Calculated properties

monoclinic ordered In<sub>0.125</sub>Al<sub>0.875</sub>N (No. 8), vanadium replacing indium, alloy with an ordered atomic arrangement; DD-RSH-CAM; shortest V–N bond length, q = +2: 1.80 angstrom; Δr(V) from the lattice site, q = +2: 0.02 angstrom; shortest V–N bond length, q = +1: 1.86 angstrom; Δr(V) from the lattice site, q = +1: 0.04 angstrom; shortest V–N bond length, q = 0: 1.95 angstrom; Δr(V) from the lattice site, q = 0: 0.04 angstrom